Compound & Space group & Theory & Computed E$_{gap}$ [eV] & observed \\
\hline
antimony selenide & P2$_{1}$/c, #14 & HSE & 1.46 & Sb2Se3 (orthorhombic, Pnma): band gap 1.2 eV \\